Computed values

## GaAg3 (Pm-3m), biaxially strained by -0.8% in the (111) plane
HSE results
calculated energy band gap: 0.00 eV

## Ru2CaGe2 (I4/mmm)
LAK results
formation energy per atom: -0.55 eV/atom